We ran HSE06 on a Si atom (bonded to 3 O at 1.63 to 1.65 Å; 0.0 Å from the defect's centre; 3.6 Å into the amorphous SiO2 from the interface) at a Si dangling bond (backed by three O) (charge 0; spin moment 1 μB; 3.6 Å into the amorphous SiO2 from the interface) in a stack of SiO2 on Si(001) under 1.5% biaxial tension (remark: one small model of the interface) and found that its q_Si (IAO, ground state) is 1.40 e.
We ran HSE06 on a Si atom (bonded to 4 C at 1.88 to 1.89 Å; 6.4 Å into the 4H-SiC from the interface at the C face (000-1) of 4H-SiC) in a stack of atomistic model 4 of SiO2 on the basal planes of 4H-SiC (remark: one small model of the interface) and found that its q_Si (IAO, ground state) is 1.05 e.